[HSE06 hybrid DFT] tetragonal Ge2 La1 Pt1 Rh1 in P4/nmm, tetragonal, (100)-oriented surface, d_slab = 4.3 Å (remark: doubtful: it includes the strain energy of another functional's geometry): surface energy = 1.3 J/m^2
[r2SCAN meta-GGA] hexagonal titanium digermanide in P6₂22, hexagonal, (0001)-oriented surface, d_slab = 11.3 Å: surface energy = 1.6 J/m^2